Simulation summary

Task: estimate the PBE result for ZrS2 (Pca21, no. 29).
Answer: mean electron mass 0.77 electron masses

Task: estimate the SCAN result for Al3InN4 (I4/mmm) (remark: doubtful).
Answer: mean electron mass 0.33 electron masses

Task: estimate the PBEsol result for InSn2NbO6 (P4/mmm) (on the lattice of InPb2NbO6) (remark: doubtful).
Answer: mean electron mass 0.44 electron masses

Task: estimate the PBE result for CaAl2TiO6 (R32) (remark: doubtful).
Answer: mean electron mass 1.63 electron masses

Task: estimate the PBE result for YInSi2O7 (C2, no. 5) (-3% uniaxial deformation along [001]).
Answer: mean electron mass 0.47 electron masses

Q: What does PBEsol give for Sr2ScNbO6 (P4/mmm, no. 123) (remark: doubtful)?
A: The mean electron mass is 0.43 electron masses.

Task: estimate the PW91 result for a 2D slab of In2NCl.
Answer: mean electron mass 0.14 electron masses

Q: What does PBE give for Mg2GeSiO6 (R3)?
A: The mean electron mass is 0.39 electron masses.

Task: estimate the PBE result for Si2GeN4 (P21/m, no. 11) (strained +1.2% in shear between [100] and [010]).
Answer: mean electron mass 0.42 electron masses

Q: What does GFN1-xTB (tight binding) give for α-Si3N4 (P31c) (-1.5% biaxial strain in the (0001) plane)?
A: The mean electron mass is 0.98 electron masses.
In experiments on Si3N4 (amorphous), the electron mass is 0.5 m_e (film, approximate value).

Q: What does PBE give for a 2D slab of ordered MoS0.5Se1.5 (under an in-plane biaxial strain of +0.75%)?
A: The mean electron mass is 0.48 electron masses.

Task: estimate the PBEsol result for K2WO4 (C2/m, no. 12) (at 9 GPa) (remark: doubtful).
Answer: mean electron mass 4.64 electron masses